hexagonal Ba2ZrNbO6 (P-6m2), gap: HSE06, wavelength: 589, thickness: 500 by r2SCAN with independent particles and HSE06's gap => variation of the optical absorption onset with polarisation 0.00 eV, α(589 nm) 0.00 per μm, photovoltaic efficiency limit for an absorber thickness of 500 nm 10.9 %, ion-clamped dielectric constant within the independent-particle approximation (IPA) 4.92
MgZnO2 (I41/amd), gap: G0W0, wavelength: 589, thickness: 500 by r2SCAN with independent particles and G0W0's gap => variation of the optical absorption onset with polarisation 0.02 eV, α(589 nm) 0.00 per μm, photovoltaic efficiency limit for an absorber thickness of 500 nm 0.0 %, ion-clamped dielectric constant within the independent-particle approximation (IPA) 3.38, Abbe number (νd) 51.3